formula, space group, system, method, result
Sr2GaAlSe5, Cmc21, "N on Se's site, site 4a at 0 0.31 0.29", r2SCAN+rVV10 with HSE06 band edges, (2+/+) CTL above the VBM 0.06 eV; (2+/+) CTL below the CBM 2.21 eV; (+/0) CTL above the VBM 0.66 eV; (+/0) CTL below the CBM 1.61 eV; (0/-) CTL above the VBM 0.90 eV; (0/-) CTL below the CBM 1.37 eV
rhombohedral barium fluorosilicate (BaSiF6), R-3m, P replacing Si, r2SCAN with HSE06 band edges, (+/-) CTL above the VBM 6.69 eV; (+/-) CTL below the CBM 3.48 eV
orthorhombic auric oxide (Au2O3), Fdd2, "Cl replacing O, site 8a at 0 0 0.06", r2SCAN with HSE06 band edges, "zero-phonon line (ZPL) for hole capture at q = 0 1.67 eV; relaxation energy E_rel (hole capture, initial charge 0) 0.12 eV; average phonon energy for hole capture in charge state 0 47 meV; lower bound on the Huang–Rhys factor S for hole capture in charge state 0 2.4; ΔEb (classical, nonradiative hole capture, q = 0) 5.22 eV; PL band maximum ħω_max for radiative capture of a VBM hole in charge state 0 1.56 eV"
diamond cubic Si, Fd-3m, Bi on Si's site next to interstitial Si, HSE06 hybrid DFT, "pairing energy (EF at the VBM, positive if bound) -0.65 eV; pairing energy (EF at midgap, positive if bound) -0.13 eV; pairing energy (EF at the CBM, positive if bound) 0.65 eV; pairing energy (neutral pair from neutral constituents, positive if bound) 0.47 eV"
(010)-oriented monoclinic Nd2AuP2O surface, C2/m, terminated by Nd2AuP2O over Nd2AuP2O, r2SCAN meta-GGA, γ_surf 1.17 J/m2
La2NiAgZn, P21/m, "(10-1) surface, ending in La over Ag", r2SCAN meta-GGA, scalar surface stress ½ Tr f (positive if tensile) 0.0 N/m
Ba5Mn3O12F, P63/m, "(10-11) surface, ending in half a plane of O over Ba, half a plane of O and O, from the bulk band edges", r2SCAN+U, ionization energy 4.58 eV
(10-4)-oriented monoclinic CaFeF5 surface, P2_1/c, "terminated by a half layer of F over a half layer of CaFeF, a half layer of F and 2 F", r2SCAN+U, γ_surf 0.53 J/m2